First-principles data

| Crystal | System | Method | Remark | Energy of the transition state relative to the gas-phase reactant [eV] |
|---|---|---|---|---|
| the reaction Ru(cymene)(tmm)* → Ru(cyclo[C(C(CH3)2)CHCHC(CH3)CHCH])(tmm)* + H* on Ru(0001) precovered with 5.0 H per nm² | 1.59 nm² cell, cymene: p-cymene, tmm: trimethylenemethane | RPBE//rev-vdW-DF2 | the search may have missed a lower arrangement of the layer; any barrier to entering the layer is left out | 1.57 |
| the reaction CH3OH* → CH2OH* + H* on Mo(110) precovered with 10.7 F per nm² | 1.12 nm² cell | RPBE//rev-vdW-DF2 | the layer has a lower arrangement that the search missed; the barrier may be too high, as the path starts above the reactants' lowest state; counts from the reactant's rearranged layer; the top may be too high, as its layer is in a higher form than the reactant's; any barrier to entering the layer is left out | 1.36 |
| reaction Rh(acac)(CO)2* → Rh(CO)2* + acac* on Rh(111) precovered with 23.5 B per nm² | 1.57 nm² cell, acac: acetylacetonate | r2SCAN+rVV10//rev-vdW-DF2 | the same calculation in rev-vdW-DF2 missed its lab check on clean surfaces' barriers; the layer has a lower arrangement that the search missed; the saddle has no imaginary mode on a rigid slab; the surface itself rearranges; the search may have missed a lower arrangement of the layer; the slab's lower magnetic state isn't used | -1.71 |
| SiH2Br2(ads) → SiH2Br(ads) + Br(ads) on Si-terminated tetragonal MoSi2(112) | - | RPBE//rev-vdW-DF2 | - | 0.49 |
| O2* → 2 O* on EtCp-precovered Ir(111) (1.9 EtCp/nm²) | 1.61 nm² cell | RPBE//rev-vdW-DF2 | any barrier to entering the layer is left out; the top lies below the separated reactants or products | -1.09 |